Simulation summary

NaMn2Cl6 (space group C2)
functional: DFT (r2SCAN)
average volume per atom: 21.8 Å³ per atom

rhombohedral BaNiCoO4 (space group R-3, rhombohedral)
functional: r2SCAN+U
average volume per atom: 14.9 Å³ per atom

quaternary Heusler MnFeCoGe
functional: DFT (r2SCAN)
formation energy: -0.08 eV/atom

orthorhombic Y2NiSi3 (space group C222_1, orthorhombic)
functional: DFT (r2SCAN)
B_0: 113 GPa

cubic lead chloride (PbCl2) (space group Fm-3m, cubic)
functional: DD-RSH-CAM with spin-orbit coupling
calculated DD-RSH-CAM minimum direct gap minus fundamental gap: 1.09 eV

orthorhombic EuRh2Sb (space group Cmcm, orthorhombic)
functional: DFT (PBEsol)
non-f band gap (PBEsol, valence from the Hubbard-I limit): 0.0 eV

SnGe2Br4 (space group P-3m1)
functional: r2SCAN+rVV10
formation energy: -0.55 eV/atom

tetragonal BaLaF5 (space group P4/mmm, tetragonal)
functional: DFT (r2SCAN)
average volume per atom: 15.6 Å³ per atom

orthorhombic iron oxyfluoride (FeOF) (space group Pna2_1, orthorhombic)
functional: r2SCAN+rVV10
average volume per atom: 10.5 Å³ per atom

tetragonal PuAsS (space group P4/nmm, tetragonal)
functional: DFT (r2SCAN)
average volume per atom: 21.4 Å³ per atom

PtThF6 (space group I41/a)
functional: r2SCAN+rVV10
calculated band gap: 2.55 eV

monoclinic K2Tl8Se5 (space group C2, monoclinic)
functional: r2SCAN+rVV10
B_0: 18 GPa